Simulation summary

Crystal, Space group, System, Theory, Result
hexagonal MnNiGe, -, -, DFT-r2SCAN, volume per atom 13 Å^3/atom
monoclinic Ag₂TeSe₃, "Cc, No. 9", neutral Ag-site vacancy (V(Ag)), r2SCAN+rVV10, net magnetic moment of the vacancy supercell relative to the pristine supercell 0.00 μ_B
rhombohedral Sr₃Sc₄O₉, "R3, No. 146", -, DFT-r2SCAN, energy of the self-trapped hole level above the valence band maximum 2.29 eV; self-trapping energy of the hole polaron 0.85 eV; O-centered hole polaron level depth 2.29 eV
monoclinic BiSc₁₁W₁₂O₄₈, "P2/m, No. 10", -, r2SCAN+U, volume per atom 12 Å^3/atom
monoclinic CaAl₂O₄, "P2₁/m, No. 11", -, "HSE06 with spin-orbit coupling where it matters, at 300 K", conduction-band DOS effective mass from HSE06 0.75 m_e
β′-MoO3, P21/c, (001) surface, r2SCAN+U, adsorption energy of atomic hydrogen on a surface anion -0.96 eV
monoclinic RhBe₁₆Sn₁₅As₃₂, "P2, No. 3", -, DFT-r2SCAN, mass per unit volume 5.22 g cm⁻³; energy relative to the most stable decomposition products 36 meV/atom; E_coh 3.47 eV atom⁻¹; density of states at the Fermi level 0.00 per eV per atom
YCu9Sn2, P4/mbm, (210) surface, DFT-r2SCAN, surface energy γ 1.4 J/m2